DFT results

With r²SCAN, we obtain for Ru2Si (space group I4/mmm, no. 139) an absorptive part ε2 of the interband dielectric function averaged from 800 to 2500 nm of 30.

With r²SCAN, we obtain for ScZn2Al2 (space group I4/mmm, no. 139) an absorptive part ε2 of the interband dielectric function averaged from 800 to 2500 nm of 31.

Calculations on La3Ru2Cu (space group P4/mmm, no. 123) with r²SCAN yield an absorptive part ε2 of the interband dielectric function averaged from 800 to 2500 nm of 39.

With r²SCAN, we obtain for Nb2MnRh3 (space group Cmmm, no. 65) an absorptive part ε2 of the interband dielectric function averaged from 800 to 2500 nm of 39.

With r²SCAN, we obtain for Ba2Ga2Sn3 (space group C2/m) an absorptive part ε2 of the interband dielectric function averaged from 800 to 2500 nm of 23.

Calculations on Y4Mg3Al (space group R-3m, no. 166) with r²SCAN yield an absorptive part ε2 of the interband dielectric function averaged from 800 to 2500 nm of 22.

With r²SCAN, we obtain for Fe3Rh2 (space group P4/mmm, no. 123) an absorptive part ε2 of the interband dielectric function averaged from 800 to 2500 nm of 30.

With r²SCAN, we obtain for ScMn2SiC (space group Cmcm, no. 63) an absorptive part ε2 of the interband dielectric function averaged from 800 to 2500 nm of 29.